Calculated properties

monoclinic HfO$_2$, N$_\text{O}$-C$_\text{O}$, charge 0, spin 1/2, on the O site with 4 Hf at a mean 2.20 Å and the O site with 3 Hf at a mean 2.08 Å, about C1 symmetry, nucleus: Hf with 6 O at 2.07 to 2.19 Å and 1 N at 2.35 Å, 2.99 Å from the atom with the most spin | DD-PBE0 on HSE06 geometries (remark: this charge is never the stable one; the isotropic part lacks core polarization) | isotropic component of the ¹⁷⁷Hf hyperfine tensor 37.4 MHz | b(¹⁷⁷Hf) in A∥ = a + 2b 3.46 MHz
ordered Hf$_{0.5}$Zr$_{0.5}$O$_2$ [Pc], Ga$_\text{Hf}$, polar orthorhombic phase, Hf and Zr in alternate (001) planes, charge -2, spin 1/2, about C1 symmetry, nucleus: Hf with 7 O at 2.01 to 2.28 Å, 3.57 Å from the atom with the most spin | HSE06 (remark: this charge is never the stable one; the isotropic part lacks core polarization) | isotropic component of the ¹⁷⁷Hf hyperfine tensor 2.35 MHz | b(¹⁷⁷Hf) in A∥ = a + 2b 0.69 MHz